{"compound": "low-density amorphous InGaZnO4 (5.53 g/cm³)", "system": "O atom (neighbours Ga at 1.84 Å (which has 4 O), In at 2.16 Å (6 O), Zn at 2.19 Å (5 O), In at 2.32 Å (6 O)), defect-free, melt-quenched sample 2, broadened by 1 eV, energy scale aligned to the experimental peak of ZnO", "method": "r2SCAN with a full core hole", "remark": "such values missed their lab check; a learned potential made the glass", "O K-edge onset energy (σ = 0.25 Mb) [eV]": 531.95, "O K-edge absorption centroid position in the 528–548 eV window [eV]": 538.14, "O K-edge XAS peak position (1st of 2 peaks) [eV]": 534.9, "hν at the 2nd of 2 O K-edge absorption maxima [eV]": 537.8}